DFT results

- K₃FeIn₂O₆ [C2/m]: r2SCAN+U hole effective mass along the a axis 3.2 m_0, hole effective mass along the b axis 5.7 m_0, effective hole mass along the ab-plane normal 31 m_0
- Li₃PuCl₈ [R-3m]: r2SCAN+rVV10 hole effective mass in the ab plane 13 m_0, c-axis hole mass mh,c 3.8 m_0
- Fr₂Te₅ [C2/m]: r2SCAN+rVV10 hole effective mass along the b axis 0.29 m_0, m* of holes at 10° from the normal to (001) 0.51 m_0, mh at 10° to [100] 1.1 m_0
- Fr₂U₃S₈ [C2/m]: r2SCAN+rVV10 hole effective mass along the b axis 1.3 m_0
- K₅TlCl₆ [C2/m]: r2SCAN+rVV10 mh* at 11° from [101] 4.1 m_0, mh* at 11° from [10−1] 7.3 m_0, hole effective mass along the b axis 27 m_0
- Li₄PtCrO₆ [C2]: r2SCAN meta-GGA mh at 2° to [100] 2.7 m_0, hole effective mass along the b axis 4.1 m_0, m* of holes at 2° from the normal to (001) 6.7 m_0
- Cs₃YBi₂S₆ [C2/m]: r2SCAN+rVV10 mh at 5° to [100] 0.79 m_0, hole effective mass along the b axis 0.96 m_0, m* of holes at 5° from the normal to (001) 6.0 m_0
- NaBi₃O₄Cl₂ [Amm2]: r2SCAN meta-GGA hole effective mass along the b axis 1.3 m_0, c-axis hole mass mh,c 4.5 m_0, hole effective mass along the a axis 4.7 m_0
- Nb₂PS₁₀ [P2₁2₁2]: r2SCAN+rVV10 hole effective mass along the b axis 1.4 m_0, hole effective mass along the a axis 3.3 m_0
- NaNi2IO6 [R3]: r2SCAN+U hole effective mass in the ab plane 12 m_0, c-axis hole mass mh,c 27 m_0
- C12H8Br2O4S2 [C2/c]: r2SCAN+rVV10 hole effective mass at 20° from the a* axis 0.78 m_0, hole effective mass along the b axis 2.5 m_0, hole mass 20° off the c-axis 7.5 m_0
- Na₂Cu(SO₄)₂·6H₂O [P2₁/c]: r2SCAN meta-GGA hole effective mass along the b axis 50 m_0
- AgCu₂ThCl₈ [P-1]: r2SCAN+rVV10 mh* at 12° from [1−11] 9.8 m_0, mh* at 20° from [111] 23 m_0, mh* at 4° from [10−1] 50 m_0
- Ca₄GeSe₅ [I4]: r2SCAN+rVV10 hole effective mass in the ab plane 4.2 m_0, c-axis hole mass mh,c 0.31 m_0
- K3BN2 [R-3c]: r2SCAN meta-GGA hole effective mass in the ab plane 12 m_0, c-axis hole mass mh,c 5.4 m_0
- V₄Rh₅As₅ [I-4]: r2SCAN meta-GGA hole effective mass in the ab plane 3.2 m_0, c-axis hole mass mh,c 1.1 m_0